Calculated properties

We ran r2SCAN+D3(BJ)-ATM on Li replacing Cd (site 2 of 4) in MgCd4S2Se3 (space group Cm, no. 8) (1 in 12) and found that its substitution energy is 0.2 eV.
We ran vdW-DF2 on Si replacing In in indium niobium oxide (InNbO4) (space group P2/c, no. 13) (1 in 4) (remark: doubtful: it includes the strain energy of another functional's geometry) and found that its substitution energy is 0.3 eV.
When Mo replacing Co in cobalt aluminum silicide (Co2AlSi2) (space group P-3m1, no. 164) (1 in 12) is calculated with r2SCAN, the substitution energy is 2.6 eV.
When Pb replacing In (site 2 of 2) in In2Al4N5As (space group P3m1, no. 156) (1 in 8) is calculated with r2SCAN, the substitution energy is 2.4 eV.
We ran r2SCAN+SOC on Au replacing Ag (next to 11 Ag and 1 Al) in intermetallic Ag6Al (space group C2/m, no. 12) (1 in 24) and found that its substitution energy is -0.3 eV.
We ran r2SCAN on Li substituting for Pb in rock-salt PbTe (space group Fm-3m) (1 in 16) and found that its substitution energy is -0.3 eV.
When In replacing Sn in intermetallic Zr3Sn (space group Pm-3m, no. 221) (1 in 8) is calculated with PBEsol, the substitution energy is 0.5 eV.
When Zn replacing Al in intermetallic Nb2Al (space group I4/mcm, no. 140) (1 in 16) is calculated with MS-B86bl (remark: doubtful: it includes the strain energy of another functional's geometry), the substitution energy is 0.4 eV.
We ran SevenNet-l3i5+D3(BJ) (machine-learned potential) on Cl replacing Te in ordered CdSe0.5Te0.5 (space group P3m1, no. 156) (1 in 9) and found that its substitution energy is -0.9 eV.
When Sr replacing La in intermetallic La2AuIn8 (space group P4/mmm, no. 123) (1 in 8) is calculated with HSE06, the substitution energy is 1.0 eV.
When S replacing N in Sr3NBi (space group P63/mmc, no. 194) (1 in 6) is calculated with r2SCAN (remark: doubtful), the substitution energy is -1.3 eV.
We ran PBEsol on Pb replacing As in Ba2Pt6GeAs (space group R-3m, no. 166) (1 in 4) and found that its substitution energy is 2.4 eV.
When Pb replacing In in copper indium oxide (Cu6InO8) (space group Fm-3m, no. 225) (1 in 4) is calculated with rMS-RPBEl (remark: doubtful: it includes the strain energy of another functional's geometry), the substitution energy is 1.7 eV.
When Al replacing Ga in intermetallic AuAg4Ga (space group Amm2, no. 38) (1 in 6) is calculated with PBEsol, the substitution energy is -0.2 eV.
When Hf replacing Zr (next to 2 N and 2 Ru) in zirconium ruthenium nitride (Zr4RuN2) (space group Cmcm, no. 63) (1 in 16) is calculated with PBEsol (remark: doubtful: it relaxed to a cell whose proportions differ from the given one's by over 8%), the substitution energy is 0.0 eV.
We ran PBEsol on P replacing O in rhombohedral BaBiO3 (1 in 18) and found that its substitution energy is 4.7 eV.
We ran PET-OMat-S (machine-learned potential) on Ca replacing Cd in cadmium indium oxide (CdIn2O4) (space group I41/amd, no. 141) (1 in 4) and found that its substitution energy is -3.9 eV.
When Ga substituting for Si (next to 6 Pt and 3 Zr) in Zr3Pt4Si4 (space group C2/m) (1 in 12) is calculated with PET-MAD-S 1.6 (machine-learned potential), the substitution energy is 0.1 eV.
We ran PET-OMAD-S (machine-learned potential) on In replacing Cd in magnesium cadmium zinc sulfide (MgCdZn2S4) (space group P3m1, no. 156) (1 in 4) and found that its substitution energy is 0.6 eV.
When Ga replacing Zn in lanthanum palladium zinc germanide (LaPdZnGe2) (space group I-4m2, no. 119) (1 in 5) is calculated with r2SCAN, the substitution energy is 0.2 eV.
We ran vdW-DF3-opt1 on I replacing Cl in Cs2AgAuCl2Br4 (space group I4/mmm, no. 139) (1 in 8) (remark: doubtful: it includes the strain energy of another functional's geometry) and found that its substitution energy is 0.5 eV.
When Si replacing C in rock-salt TiC (space group Fm-3m, no. 225) (1 in 27) is calculated with r2SCAN+D3(BJ)-ATM, the substitution energy is 3.5 eV.
We ran r2SCAN on Pt replacing Rh (site 2 of 5) in intermetallic CrFeRh14 (space group P4/mmm, no. 123) (1 in 28) (remark: doubtful) and found that its substitution energy is -0.2 eV.
When Mg substituting for Ti in TiWSi (space group Pnma) (1 in 8) is calculated with HSE06, the substitution energy is 2.0 eV.
When Cd replacing Mg in intermetallic SrMgIn2Al (space group I-4m2, no. 119) (1 in 5) is calculated with TM (remark: doubtful: it includes the strain energy of another functional's geometry), the substitution energy is 0.1 eV.
When Ca replacing Y (next to 12 Si) in yttrium rhodium silicide (Y2RhSi3) (space group P63/mmc, no. 194) (1 in 8) is calculated with PBEsol, the substitution energy is 1.1 eV.
When Mg replacing Ag in silver manganese fluoride (Ag2MnF5) (space group C2/c, no. 15) (1 in 8) is calculated with r2SCAN+rVV10, the substitution energy is -5.3 eV.
When Bi replacing Cd in cadmium aluminum tin oxide (CdAl2SnO6) (space group P-3m1, no. 164) (1 in 4) is calculated with LDA (remark: doubtful: it includes the strain energy of another functional's geometry), the substitution energy is -1.0 eV.
We ran r2SCAN on S replacing P (9-fold site) in chromium nickel phosphide (CrNiP) (space group P-62m, no. 189) (1 in 9) and found that its substitution energy is 0.9 eV.
When Be substituting for Ge in Hf5Ge3 (space group P63/mcm) (1 in 12) is calculated with HSE06 (remark: doubtful), the substitution energy is 1.6 eV.
We ran SOGGA on W substituting for Ta in TaNi9Sb2 (space group P4/mmm) (1 in 4) and found that its substitution energy is 1.4 eV.
When Au replacing Ag in Ag2SiTe3 (space group Cm, no. 8) (1 in 12) is calculated with r2SCAN, the substitution energy is 0.3 eV.